Crystal & Functional & Remark & Adsorption energy at the step's foot, from the free atom (negative if bound) [eV] \\
\hline
adsorbed Ru monomer at a type-B step (triangular microfacet) on Cu(111) & GGA-PBEsol & the same calculation in r2SCAN+rVV10 missed its lab check on metal adatoms; the adatom is metastable, as it's lower once it enters or rearranges the surface & -5.114 \\
a single Rh adatom at an A step (with a square microfacet), with Ag in every second site of its edge, of Rh(111) & RPBE & the same calculation in r2SCAN+rVV10 missed its lab check on metal adatoms; the adatom is metastable, as it's lower once it enters or rearranges the surface; the added element's arrangement is assumed & -4.478 \\
Ir/Ir(111), single adatom at a B-type step with alternating Ir and Ni edge atoms & GGA-PBEsol & the same calculation in r2SCAN+rVV10 missed its lab check on metal adatoms; the adatom is metastable, as it's lower once it enters or rearranges the surface; the added element's arrangement is assumed & -7.206 \\